Relaxed structures from a DFT study of the etch step F(g) → F (on the site's own Ge), with the surface's Ge-Ge parted (the first reaction of F• near the Ge-Ge chain bond of (*Ge)(*GeH)GeF2; once the site has reacted with 1 HF) on Ge(110), with one H on each top Ge atom

They can include metastable forms and reference structures, such as a clean host or a free molecule. Learned potentials proposed many of the starting structures, and made any amorphous part.

A slab (F3Ge60H24, net moment 1 μB), relaxed in r2SCAN+rVV10 with the first 24 atoms held:
87
Lattice="11.9997 0 0 0 11.3135 0 0 0 25" pbc="T T F"
H 2 0.518 6
H 6 0.518 6
H 10 0.518 6
H 0 3.724 6
H 4 3.724 6
H 8 3.724 6
H 2 6.175 6
H 6 6.175 6
H 10 6.175 6
H 0 9.381 6
H 4 9.381 6
H 8 9.381 6
Ge 2 1.414 7.253
Ge 6 1.414 7.253
Ge 10 1.414 7.253
Ge 0 2.828 7.253
Ge 4 2.828 7.253
Ge 8 2.828 7.253
Ge 2 7.071 7.253
Ge 6 7.071 7.253
Ge 10 7.071 7.253
Ge 0 8.485 7.253
Ge 4 8.485 7.253
Ge 8 8.485 7.253
Ge 2.008 0.007 9.237
Ge 9.997 -0.001 9.23
Ge 0 4.234 9.23
Ge 7.996 4.242 9.238
Ge 1.995 5.649 9.229
Ge 5.997 5.652 9.232
Ge 10.005 5.65 9.226
Ge 0.006 9.917 9.22
Ge 3.998 9.898 9.237
Ge 7.998 9.9 9.235
Ge 5.998 11.312 9.232
Ge 4 4.236 9.254
Ge 2.004 1.411 11.241
Ge 5.999 1.412 11.231
Ge 9.994 1.412 11.219
Ge -0.001 2.821 11.221
Ge 8.004 2.827 11.235
Ge 1.974 7.071 11.209
Ge 5.993 7.063 11.221
Ge 10.027 7.093 11.191
Ge 0.003 8.526 11.215
Ge 3.983 8.463 11.214
Ge 8.003 8.466 11.213
Ge 3.998 2.825 11.27
Ge 5.995 11.171 13.112
Ge 2.021 0.002 13.238
Ge 9.96 0.015 13.218
Ge -0.001 4.232 13.204
Ge 8.042 4.299 13.183
Ge 1.984 5.664 13.2
Ge 6.024 5.672 13.227
Ge 10.04 5.696 13.173
Ge 3.967 9.826 13.238
Ge 8.026 9.833 13.236
Ge 11.986 9.949 13.209
Ge 4.019 4.273 13.255
Ge 1.945 1.385 15.243
Ge 9.956 1.427 15.198
Ge 11.959 2.775 15.152
Ge 1.951 7.102 15.164
Ge 6.007 7.058 15.217
Ge 10.032 7.09 15.166
Ge 3.987 8.407 15.225
Ge 8.012 8.43 15.229
Ge 11.988 8.52 15.158
Ge 8.32 3.193 15.313
Ge 5.786 0.998 15.364
Ge 3.464 3.268 15.433
H 6.922 2.749 15.806
F 4.491 0.151 16.221
H 2.653 4.352 16.157
F 7.099 0.245 16.273
H 8.839 4.23 16.317
H 11.956 3.679 16.401
H 6.009 6.118 16.436
H 10.112 6.197 16.414
H 1.854 6.262 16.447
H 11.991 9.399 16.422
H 1.862 0.536 16.513
H 9.966 0.565 16.466
H 3.951 9.247 16.5
H 8.056 9.315 16.477
F 4.762 3.107 16.644

A slab (F3Ge60H24, net moment 1 μB), relaxed in r2SCAN+rVV10 with the first 24 atoms held:
87
Lattice="11.9997 0 0 0 11.3135 0 0 0 25" pbc="T T F"
H 2 0.518 6
H 6 0.518 6
H 10 0.518 6
H 0 3.724 6
H 4 3.724 6
H 8 3.724 6
H 2 6.175 6
H 6 6.175 6
H 10 6.175 6
H 0 9.381 6
H 4 9.381 6
H 8 9.381 6
Ge 2 1.414 7.253
Ge 6 1.414 7.253
Ge 10 1.414 7.253
Ge 0 2.828 7.253
Ge 4 2.828 7.253
Ge 8 2.828 7.253
Ge 2 7.071 7.253
Ge 6 7.071 7.253
Ge 10 7.071 7.253
Ge 0 8.485 7.253
Ge 4 8.485 7.253
Ge 8 8.485 7.253
Ge 2.008 0.007 9.237
Ge 9.996 -0.001 9.23
Ge 0 4.234 9.229
Ge 7.996 4.241 9.239
Ge 1.995 5.649 9.229
Ge 5.997 5.652 9.232
Ge 10.005 5.65 9.226
Ge 0.006 9.917 9.22
Ge 3.998 9.898 9.237
Ge 7.998 9.9 9.234
Ge 5.999 11.311 9.231
Ge 4 4.236 9.254
Ge 2.004 1.412 11.24
Ge 6 1.411 11.229
Ge 9.994 1.413 11.219
Ge -0.001 2.821 11.221
Ge 8.004 2.828 11.238
Ge 1.974 7.072 11.208
Ge 5.993 7.063 11.221
Ge 10.027 7.092 11.192
Ge 0.002 8.526 11.215
Ge 3.983 8.462 11.214
Ge 8.004 8.465 11.211
Ge 3.999 2.825 11.27
Ge 5.997 11.169 13.107
Ge 2.023 0.002 13.237
Ge 9.959 0.016 13.218
Ge 11.998 4.231 13.205
Ge 8.04 4.296 13.19
Ge 1.983 5.665 13.2
Ge 6.024 5.672 13.228
Ge 10.038 5.695 13.174
Ge 3.968 9.826 13.237
Ge 8.027 9.832 13.233
Ge 11.987 9.951 13.208
Ge 4.019 4.274 13.254
Ge 1.948 1.385 15.241
Ge 9.955 1.426 15.2
Ge 11.96 2.772 15.152
Ge 1.951 7.103 15.164
Ge 6.007 7.059 15.217
Ge 10.033 7.094 15.165
Ge 3.987 8.408 15.225
Ge 8.013 8.431 15.228
Ge 11.99 8.522 15.157
Ge 8.333 3.205 15.328
Ge 5.798 1.008 15.355
Ge 3.465 3.268 15.431
H 6.949 2.79 15.868
F 4.502 0.155 16.204
H 2.661 4.352 16.164
F 7.112 0.256 16.265
H 8.899 4.249 16.299
H 11.959 3.676 16.4
H 6.01 6.119 16.437
H 10.116 6.205 16.417
H 1.853 6.263 16.447
H 11.992 9.401 16.421
H 1.869 0.536 16.511
H 9.971 0.562 16.466
H 3.95 9.249 16.499
H 8.055 9.318 16.475
F 4.766 3.096 16.638

A slab (F3Ge60H24, net moment 1 μB), relaxed in r2SCAN+rVV10 with the first 24 atoms held:
87
Lattice="11.9997 0 0 0 11.3135 0 0 0 25" pbc="T T F"
H 2 0.518 6
H 6 0.518 6
H 10 0.518 6
H 0 3.724 6
H 4 3.724 6
H 8 3.724 6
H 2 6.175 6
H 6 6.175 6
H 10 6.175 6
H 0 9.381 6
H 4 9.381 6
H 8 9.381 6
Ge 2 1.414 7.253
Ge 6 1.414 7.253
Ge 10 1.414 7.253
Ge 0 2.828 7.253
Ge 4 2.828 7.253
Ge 8 2.828 7.253
Ge 2 7.071 7.253
Ge 6 7.071 7.253
Ge 10 7.071 7.253
Ge 0 8.485 7.253
Ge 4 8.485 7.253
Ge 8 8.485 7.253
Ge 2.005 0.002 9.232
Ge 6 0.004 9.24
Ge 9.994 0.001 9.235
Ge 4.003 4.242 9.238
Ge 7.999 4.236 9.247
Ge 11.998 4.237 9.23
Ge 1.996 5.65 9.227
Ge 6.002 5.653 9.234
Ge 10.002 5.65 9.228
Ge 0.001 9.913 9.224
Ge 4.003 9.9 9.236
Ge 7.996 9.9 9.234
Ge 2.002 1.418 11.223
Ge 9.989 1.41 11.231
Ge 4.006 2.822 11.232
Ge 11.991 2.819 11.218
Ge 1.984 7.074 11.208
Ge 6.001 7.064 11.227
Ge 10.022 7.08 11.203
Ge 0 8.511 11.216
Ge 3.996 8.471 11.217
Ge 8.007 8.47 11.212
Ge 6.004 1.403 11.258
Ge 7.996 2.83 11.256
Ge 9.973 0.011 13.233
Ge 11.979 4.224 13.207
Ge 3.997 4.283 13.195
Ge 8.016 4.267 13.24
Ge 1.965 5.65 13.188
Ge 6.015 5.673 13.239
Ge 10.008 5.683 13.192
Ge 3.998 9.863 13.225
Ge 8.011 9.863 13.219
Ge 11.994 9.927 13.212
Ge 6.012 11.247 13.221
Ge 2.016 11.301 13.201
Ge 1.949 1.375 15.196
Ge 9.96 1.419 15.225
Ge 11.976 2.775 15.166
Ge 3.768 2.961 15.228
Ge 1.964 7.053 15.166
Ge 6.003 7.091 15.222
Ge 10.032 7.103 15.176
Ge 3.964 8.42 15.194
Ge 0.011 8.497 15.171
Ge 8.019 8.456 15.203
F 5.328 1.993 15.272
Ge 8.371 3.237 15.413
H 9.218 4.293 16.137
H 7.117 3.049 16.236
Ge 5.768 0.076 16.257
H 0.01 3.672 16.418
H 1.933 6.149 16.413
H 10.095 6.245 16.448
H 0.033 9.378 16.433
H 8.054 9.363 16.447
H 1.958 0.515 16.464
H 10.002 0.529 16.474
H 3.91 3.769 16.524
H 6.007 6.173 16.459
H 3.873 9.29 16.461
F 7.135 0.771 17.124
F 4.499 0.631 17.361
